hybrid DFT (HSE06) predicts that Au substituting for Zn (site 1 of 4) in Hg2Zn4SeTe5 (P3m1) (1 in 12) has a substitution energy of 1.72 eV. DFT (r2SCAN) predicts that trigonal MgYPt$_{2}$Si$_{2}$ (No. 164) has a density of states within about 0.2 eV of the Fermi level of 0.351 states/eV per atom. hybrid DFT (HSE06) gives the (100) surface of In2Ga2AlAs5 (I-4m2) (8.2 Å film) an electron affinity of 3.78 eV. hybrid DFT (HSE06) gives the rhombohedral Mg$_{2}$Cd$_{3}$SSe$_{4}$ (11$\bar{2}$0) surface (No. 160) (6.3 Å thin film) an ionization energy of 6.35 eV. BEEF-vdW gives the (010) surface of LaY2ScO6 (Cm) (7.4 Å film) an electron affinity of 2.18 eV. DFT (r2SCAN) predicts that In5AlAs6 (R3) has a formation energy of -0.42 eV per atom. hybrid DFT (HSE06) predicts that the tetragonal SrIr$_{4}$Ga$_{2}$Ge$_{4}$ (001) surface (No. 121) (8.9 Å thin film) (remark: doubtful: it includes the strain energy of another functional's geometry) has a surface energy of 1.87 J/m². DFT-PBEsol predicts that a Zr dopant on a Hf site in trigonal HfTa$_{5}$C$_{6}$ (No. 164) (1 of 4 replaced) has a density of states within about 0.4 eV of the Fermi level of 0.298 states/eV per atom. DFT (r2SCAN) gives a neutral Pt vacancy (next to 12 Pt) in CoPt4 (I4/mmm) (25-atom cell, Co-rich) a formation energy of 0.68 eV. vdW-DF3-opt1 predicts that orthorhombic Ti$_{2}$Mo$_{3}$Si$_{3}$ (No. 72) has a density of states within about 0.4 eV of the Fermi level of 0.645 states/eV per atom. DFT (LDA) gives a Si dopant on a Ga site (next to 2 N) in orthorhombic Ga$_{4}$NAs$_{3}$ (No. 38) (1 of 16 replaced) a density of states within about 0.4 eV of the Fermi level of 0.120 states/eV per atom. hybrid DFT (HSE06) predicts that neutral Al on the Cu site (site 2 of 4) in trigonal Ag$_{2}$Cu$_{2}$Al (No. 156) (40-site supercell, all Δμ = 0 relative to the elemental phases) (remark: doubtful: it includes the strain energy of another functional's geometry) has a formation energy of -0.19 eV. BEEF-vdW gives the orthorhombic Mg$_{2}$Zn$_{3}$Ga$_{4}$ (110) surface (No. 69) (4.4 Å thin film) (remark: doubtful: the cells may differ in a second way, such as a distortion that only some of them made, so their differences needn't come from the stated change) a density of states within about 0.2 eV of the Fermi level of 0.288 states/eV per atom. PBEsol+U gives a Gd dopant on a Bi site in tetragonal Bi$_{2}$O$_{2}$Te (No. 139) (1 of 10 replaced) a density of states within about 0.4 eV of the Fermi level of 0.049 states/eV per atom, a spin polarisation near the Fermi level of 0.58 %, a net spin moment of the cell of 7 μB and a largest spin moment on one atom of 6.863 μB. DFT (r2SCAN) predicts that Ag substituting for Mn (7-fold site) in MnSe (Pmm2) (1 in 12) (remark: doubtful: the moment doesn't fit the electron count, so bands are partly filled on this k-mesh) has a calculated widest gap near the Fermi level of 0.677 eV and a calculated gap between filled and empty levels of 0.000 eV. In experiments on undoped MnSe (NaCl type, Fm-3m), the band gap is 2.5 eV. HSE06+D3(BJ) gives Ti2Pt2S6TeSe (P1) (remark: doubtful: it includes the strain energy of another functional's geometry) a formation energy of -0.93 eV per atom.